DFT results

At the HSE06 on r2SCAN geometries level, an In atom (bonded to 5 O; to 6 O without the defect; 3.38 Å from the defect) at interstitial H (charge -1; as H on metal; nearest metals In at 1.7 Å, In at 2.0 Å, In at 3.0 Å, In at 3.3 Å and In at 3.4 Å) in amorphous In-Ga mixed oxide with a molar In-to-Ga ratio of 3:1 (remark: such values missed their lab check, which had only other elements; a learned potential made the glass; usually not the lowest form at this charge) shows a quadrupole coupling constant C_Q of ¹¹⁵In of 282 MHz. At the r2SCAN with semicore states level, an In atom (bonded to 6 O at 2.07 to 2.29 Å) in amorphous In-Zn mixed oxide with a molar In-to-Zn ratio of 2:1 (pristine, quenched model 8) (remark: such values missed their lab check, which had only other elements; a learned potential made the glass) shows a quadrupole coupling constant C_Q of ¹¹⁵In of 151 MHz. At the HSE06 on r2SCAN geometries level, an In atom (bonded to 4 O and 1 H; to 5 O without the defect; 1.96 Å from the defect) at interstitial H (charge -1; as H on metal; nearest metals Ga at 1.6 Å, In at 2.0 Å, Zn at 3.0 Å, Ga at 3.1 Å and In at 3.5 Å) in amorphous In-Ga-Zn oxide (In:Ga:Zn = 2:3:1) (remark: such values missed their lab check, which had only other elements; a learned potential made the glass; usually not the lowest form at this charge; includes a lasting rearrangement of the glass) shows a quadrupole coupling constant C_Q of ¹¹⁵In of 266 MHz. At the r2SCAN with semicore states level, an In atom (bonded to 6 O at 2.00 to 2.56 Å) in amorphous In-Ga mixed oxide with a molar In-to-Ga ratio of 2:1 (pristine, quenched model 8) (remark: such values missed their lab check, which had only other elements; a learned potential made the glass) shows a quadrupole coupling constant C_Q of ¹¹⁵In of -290 MHz. According to DFT (r2SCAN), an In atom (bonded to 5 O and 1 H; to 6 O without the defect; 2.31 Å from the defect) at an O vacancy holding one H (charge +1; as H on metal; the missing O was bonded to 3 In and 1 Zn; nearest metals In at 2.0 Å, Zn at 2.3 Å, In at 2.4 Å, In at 2.5 Å and Zn at 2.8 Å) in non-crystalline In–Ga–Zn oxide with [In]:[Ga]:[Zn] = 2:1:3 (remark: such values missed their lab check, which had only other elements; a learned potential made the glass) has a quadrupole coupling constant C_Q of ¹¹⁵In of 176 MHz and an EFG tensor asymmetry of 0.59. At the HSE06 on r2SCAN geometries level, an In atom (bonded to 6 O; 3.08 Å from the defect) at an O vacancy (charge +2; the missing O was bonded to 4 In; nearest metals In at 2.4 Å, In at 2.4 Å, In at 2.4 Å, In at 2.5 Å and In at 3.1 Å) in In2O3 in the amorphous phase (remark: such values missed their lab check, which had only other elements; a learned potential made the glass; the sign means little, as η is near 1) shows a quadrupole coupling constant C_Q of ¹¹⁵In of 157 MHz. According to LAK on r2SCAN geometries, an In atom (bonded to 6 O; 3.51 Å from the defect) at an O vacancy holding two H (charge 0; as two H on metals; the missing O was bonded to 3 Ga; nearest metals Ga at 2.0 Å, Ga at 2.1 Å, Ga at 2.5 Å, Ga at 3.4 Å and In at 3.5 Å) in amorphous In-Ga mixed oxide with a molar In-to-Ga ratio of 1:5 (remark: such values missed their lab check, which had only other elements; a learned potential made the glass) has a quadrupole coupling constant C_Q of ¹¹⁵In of 72 MHz. At the LAK on r2SCAN geometries level, an In atom (bonded to 5 O and 1 H; to 5 O without the defect; 1.98 Å from the defect) at an O vacancy with one H 4.1 Å away (charge +1; as H on metal; the missing O was bonded to 4 In; the metals nearest to the vacant site are In at 2.2 Å, In at 2.3 Å, In at 2.5 Å, In at 2.7 Å and Zn at 2.9 Å) in amorphous In-Zn oxide (In:Zn = 5:1) (remark: such values missed their lab check, which had only other elements; a learned potential made the glass; the sign means little, as η is near 1) shows a quadrupole coupling constant C_Q of ¹¹⁵In of 225 MHz. According to DFT (r2SCAN), an In atom (bonded to 6 O; 3.79 Å from the defect) at an O vacancy holding one H (charge -1; as H on metal; the missing O was bonded to 4 In; nearest metals In at 1.9 Å, In at 1.9 Å, In at 2.2 Å, In at 2.7 Å and In at 3.9 Å) in non-crystalline In–Ga–Zn oxide with [In]:[Ga]:[Zn] = 4:1:1 (remark: such values missed their lab check, which had only other elements; a learned potential made the glass; it may ionize in a larger cell; metals trap two of the electrons, and in HSE06 such forms are almost never as stable as charge +1) has a quadrupole coupling constant C_Q of ¹¹⁵In of 203 MHz and an EFG tensor asymmetry of 0.56. According to HSE06 on r2SCAN geometries, an In atom (bonded to 4 O; 3.58 Å from the defect) at an O vacancy with one H 2.2 Å away (charge -1; as H on metal; the missing O was bonded to 2 In and 1 Zn; the metals nearest to the vacant site are Zn at 1.7 Å, In at 2.0 Å, In at 2.4 Å, Zn at 2.9 Å and Ga at 3.5 Å) in amorphous In-Ga-Zn oxide (In:Ga:Zn = 2:1:2) (remark: such values missed their lab check, which had only other elements; a learned potential made the glass; metals trap two of the electrons, and in HSE06 such forms are almost never as stable as charge +1) has a quadrupole coupling constant C_Q of ¹¹⁵In of 340 MHz. At the DFT (r2SCAN) level, an In atom (bonded to 6 O; 3.66 Å from the defect) at interstitial H (charge -1; as a hydroxyl; nearest metals Zn at 2.3 Å, Zn at 2.3 Å, Zn at 2.6 Å, In at 2.6 Å and In at 2.6 Å) in amorphous In-Zn oxide (In:Zn = 1:5) (remark: such values missed their lab check, which had only other elements; a learned potential made the glass; metals trap two of the electrons, and in HSE06 such forms are almost never as stable as charge +1) shows a quadrupole coupling constant C_Q of ¹¹⁵In of -297 MHz and an EFG tensor asymmetry of 0.23. According to LAK on r2SCAN geometries, an In atom (bonded to 6 O; 3.87 Å from the defect) at an O vacancy with one H 3.6 Å away (charge -1; as H on metal; the missing O was bonded to 3 In and 1 Zn; the metals nearest to the vacant site are In at 1.7 Å, In at 2.0 Å, In at 2.3 Å, In at 3.5 Å and In at 3.9 Å) in non-crystalline In–Ga–Zn oxide with [In]:[Ga]:[Zn] = 10:1:1 (remark: such values missed their lab check, which had only other elements; a learned potential made the glass; it may ionize in a larger cell; metals trap two of the electrons, and in HSE06 such forms are almost never as stable as charge +1) has a quadrupole coupling constant C_Q of ¹¹⁵In of -229 MHz. At the LAK on r2SCAN geometries level, an In atom (bonded to 6 O; 3.94 Å from the defect) at interstitial H (charge -1; as a hydroxyl; nearest metals Ga at 2.3 Å, Ga at 2.5 Å, In at 2.6 Å, In at 3.1 Å and In at 3.2 Å) in amorphous In-Ga-Zn oxide (In:Ga:Zn = 3:2:1) (remark: such values missed their lab check, which had only other elements; a learned potential made the glass; metals trap two of the electrons, and in HSE06 such forms are almost never as stable as charge +1; includes a lasting rearrangement of the glass) shows a quadrupole coupling constant C_Q of ¹¹⁵In of -184 MHz. At the LAK on r2SCAN geometries level, an In atom (bonded to 6 O; 2.54 Å from the defect) at an O vacancy holding two H (charge +2; as one H on metal and a hydroxyl; the missing O was bonded to 2 In and 2 Zn; nearest metals Zn at 1.9 Å, In at 2.4 Å, Zn at 2.7 Å, In at 2.7 Å and Zn at 3.1 Å) in amorphous In-Zn mixed oxide with a molar In-to-Zn ratio of 1:2 (remark: such values missed their lab check, which had only other elements; a learned potential made the glass) shows a quadrupole coupling constant C_Q of ¹¹⁵In of -139 MHz. At the HSE06 on r2SCAN geometries level, an In atom (neighbours O at 2.07, 2.07, 2.07 and 2.13 Å; nearest metal Zn at 3.22 Å; 2.13 Å from the defect) at an O vacancy (charge +2; the missing O was bonded to 2 In and 2 Zn; nearest metals In at 2.1 Å, In at 2.2 Å, Zn at 2.4 Å, Zn at 2.7 Å and Zn at 3.3 Å) in amorphous In-Zn mixed oxide with a molar In-to-Zn ratio of 1:1 (remark: such values missed their lab check, which had only other elements; a learned potential made the glass) shows a quadrupole coupling constant C_Q of ¹¹⁵In of -285 MHz and an EFG tensor asymmetry of 0.80. According to LAK on r2SCAN geometries, an In atom (bonded to 6 O; 3.90 Å from the defect) at an O vacancy (charge +2; the missing O was bonded to 2 In and 2 Zn; nearest metals Zn at 2.3 Å, In at 2.3 Å, In at 2.3 Å, Zn at 2.8 Å and Zn at 3.2 Å) in amorphous In-Ga-Zn oxide (In:Ga:Zn = 1:1:2) (remark: such values missed their lab check, which had only other elements; a learned potential made the glass) has a quadrupole coupling constant C_Q of ¹¹⁵In of -179 MHz. At the HSE06 on r2SCAN geometries level, an In atom (with a share of the trapped electrons; neighbours O at 2.14, 2.19 and 2.22 Å; nearest metal In at 2.86 Å; 1.79 Å from the defect) at an O vacancy (charge 0; the missing O was bonded to 3 In and 1 Zn; nearest metals In at 1.8 Å, In at 2.0 Å, Zn at 2.5 Å, In at 2.7 Å and In at 3.5 Å) in amorphous In-Zn mixed oxide with a molar In-to-Zn ratio of 1:3 (remark: such values missed their lab check, which had only other elements; a learned potential made the glass; it may ionize in a larger cell) shows a quadrupole coupling constant C_Q of ¹¹⁵In of -309 MHz and an EFG tensor asymmetry of 0.62. According to DFT (r2SCAN), an In atom (bonded to 5 O; 3.52 Å from the defect) at interstitial H (charge -1; as a hydroxyl; nearest metals Zn at 2.4 Å, Zn at 2.5 Å, In at 2.7 Å, In at 3.0 Å and Zn at 3.1 Å) in amorphous In-Ga-Zn oxide (In:Ga:Zn = 5:1:3) (remark: such values missed their lab check, which had only other elements; a learned potential made the glass; it may ionize in a larger cell; metals trap two of the electrons, and in HSE06 such forms are almost never as stable as charge +1; the sign means little, as η is near 1) has a quadrupole coupling constant C_Q of ¹¹⁵In of 138 MHz and an EFG tensor asymmetry of 0.99. According to DFT (r2SCAN), an In atom (bonded to 6 O; 2.23 Å from the defect) at an O vacancy (charge +2; the missing O was bonded to 4 In; nearest metals In at 2.2 Å, In at 2.6 Å, In at 2.7 Å, In at 3.1 Å and In at 3.6 Å) in non-crystalline In–Ga–Zn oxide with [In]:[Ga]:[Zn] = 3:1:1 (remark: such values missed their lab check, which had only other elements; a learned potential made the glass) has a quadrupole coupling constant C_Q of ¹¹⁵In of 183 MHz and an EFG tensor asymmetry of 0.32.